crystal, system, functional, remark, clamped-ion piezoelectric constant e33 [C/m2], "piezoelectric tensor component e33, internal-displacement contribution [C/m2]"
W-substituted orthorhombic Pca2_1 Hf0.5Zr0.5O2 (W on 12.5% of cation sites) compensated by vacancies on 6.25% of cation sites, "no applied stress, random alloy modelled by one Zr14Hf12W4O64 SQS, single-domain, axis convention: 1 the longest axis, 3 parallel to P on the fluorite-referenced branch", r²SCAN+rVV10, the polar phase is strongly distorted; functionals disagree widely, 0.34, -1.43